DFT results

Calculations on a substrate-free ZrO2 film with a thickness of 8 cation layers, cut parallel to the (101) plane of the polar Pca21 crystal (polar axis ∥ c, 1 O removed and 1 NH put in instead at each surface of a 37 Å² cell) with LDA on r²SCAN+rVV10 geometries (remark: not checked against measurements) yield a bulk energy of the parent phase with respect to monoclinic P21/c bulk of 40.1 meV per cation. Calculations on a substrate-free HfO2 film with a thickness of 8 cation layers, cut parallel to the (110) plane of the polar Pca21 crystal (c as the polar axis, 3 O removed from each side per 36 Å² cell, 2 F added for every O removed) with r²SCAN on r²SCAN+rVV10 geometries (remark: not checked against measurements) yield a bulk energy of the parent phase with respect to monoclinic P21/c bulk of 61.7 meV per cation. Calculations on an unsupported 2-cation-layer Hf0.5Zr0.5O2 (001) slab cleaved from the tetragonal P42/nmc phase (2 H2O adsorbed on each side of the slab per 26 Å² cell, Hf and Zr on alternating planes, indexed to a 3.6 × 3.6 × 5.2 Å bulk cell) with PBEsol on r²SCAN+rVV10 geometries (remark: not checked against measurements) yield a bulk energy of the parent phase with respect to monoclinic P21/c bulk of 106.7 meV per cation.